When one extra H2O molecule (intact or dissociated into two OH groups) in amorphous In-Ga-Zn-O (In:Ga:Zn = 3:1:1) (at a site beside a void where it rests at charge 0 as two hydroxyls, with O bonded to Zn at 2.04 Å, Zn at 2.08 Å, Zn at 2.12 Å, and O bonded to Ga at 2.10 Å, In at 2.12 Å, Zn at 2.12 Å) is calculated with r²SCAN (remark: a learned potential made the glass; not checked against measurements, and a related check on crystals missed; one site in one model), the ΔE(molecule → 2 OH) is -0.48 eV.
We ran transition-state theory on r2SCAN+rVV10 (no better than guessing on published processes) on the initial uptake of bis(tert-butylimido)bis(dimethylamido)molybdenum with no inhibitor on amorphous MoO3 with 4.1 OH per nm² (a model of molybdenum's native oxide) versus amorphous SiO2 with 4.1 OH per nm² (precursor at 10 Pa) (remark: this method missed its lab check on sticking probabilities; first steps on ideal surfaces, not a film's selectivity; one patch of a glass that a learned potential made; the slab has a lower form; this approach missed its lab check on selectivity; uptake on SiO2 may be too high; uptake on oxidised Mo may be too high) and found that its log₁₀ of the uptake-rate ratio of oxidized Mo to SiO2 at 150 °C is 0.0, its log₁₀ of the uptake-rate ratio of oxidized Mo to SiO2 at 250 °C is 0.0 and its log₁₀ of the uptake-rate ratio of oxidized Mo to SiO2 at 350 °C is 0.0.
We ran PBEsol ΔSCF on r2SCAN+rVV10 geometries on a C atom (in a molecule with no bond to the surface; bonded to 3 H and C) of intact adsorbed EtCOOH on hydroxylated α-cristobalite SiO2(101) (single silanols, 4.9 OH/nm²) (adsorption density 0.61 nm⁻²) (remark: its lab check passed, but had no case like this) and found that its C 1s XPS peak position on a binding-energy scale zeroed at the adsorbate-free surface's vacuum level and calibrated with one measured line is 290.57 eV.
We ran transition-state theory on r2SCAN+rVV10 on the reaction [C2H3O2]* + Ru(EtCp)2 → EtCp* + [C2H3O2]Ru(EtCp)* (Ru(EtCp)2 = bis(ethylcyclopentadienyl)ruthenium) at a full inhibitor layer of acetic acid (bound by AcOH → C2H3O2* + ½ H2; 7.4 per nm²), less one molecule per cell, on clean W(110) (1.48 nm² periodic slab, gas held at 10 Pa) (remark: not checked against measurements; from a constrained structure, not a true saddle; the final products' energy is unknown; with estimated vibrations) and found that its log10 of net reaction events per site per second at 150 °C, disregarding competing reactions is -74.4, its log10 of net reaction events per site per second at 250 °C, disregarding competing reactions is -60.5 and its log10 of net reaction events per site per second at 350 °C, disregarding competing reactions is -51.1.
When an oxygen divacancy (V_O–V_O) in indium gallium zinc oxide [#10] (net charge 0, row-wise ordering of Ga and Zn, O lattice site surrounded by 2 Ga (d = 1.88–2.15 Å) and 2 Zn (d = 1.97 Å)) is calculated with r²SCAN (remark: the vacancy's electrons may be shared out unevenly), the average Bader charge of 2 Ga atoms 1.6 Å from the defect center is 1.10 e, the average Bader charge of 4 O atoms 2.5 Å from the defect center is -1.29 e, the average Bader charge of 4 Zn atoms 2.6 Å from the defect center is 1.10 e, the average Bader charge of 2 O atoms 3.4 Å from the defect center is -1.30 e and the average Bader charge of 4 O atoms 4.1 Å from the defect center is -1.28 e.
We ran r2SCAN+rVV10 on wurtzite Zn0.67Mg0.33O with Y on 4.17% of the cation sites and compensating vacancies on 2.08% of the cation sites (stress-free, one quasi-random Zn29Mg16Y2O48 cell) (remark: not checked against measurements) and found that its lattice parameter a is 3.284 angstrom and its c is 5.080 angstrom.
When the gas-phase ion-pair formation e⁻ + NiMe2 → NiMe⁺ + CH3⁻ + e⁻ is calculated with ωB97M-V//ωB97X-D3(BJ) (remark: not checked against measurements; a ground state's spin is unsure), the thermochemical threshold at 0 K is 9.85 eV.
When Fe on Si's site in 4H-SiC [P63mc] (4H polytype, hexagonal (h) Si site, charge -1, 5 unpaired electrons) is calculated with HSE06, the on-site force constant of Fe along the softest direction is 18.1 eV/Å², the middle eigenvalue of the on-site force-constant matrix of Fe is 18.6 eV/Å² and the largest eigenvalue of the on-site force-constant matrix of Fe is 18.6 eV/Å².